Calculated properties

Boltzmann equation in the hybrid HSE06 predicts that CuIn3Sb2Te2 (space group P-4m2) (temperature: 300) has a direction-averaged lattice thermal conductivity κ_lat at 300 K from the HSE06 phonon BTE of 6.93 W/m-K, a lattice thermal conductivity along the least conductive direction at 300 K (BTE, HSE06) of 5.28 W/m-K, a κ_L anisotropy (max/min) at 300 K from the HSE06 phonon BTE of 1.47, a phonon ⟨Γ/ω⟩ at 300 K (HSE06, BTE) of 1.30 % and a κ_C/(κ_P + κ_C) at 300 K (phonon BTE, HSE06) of 1.10 %.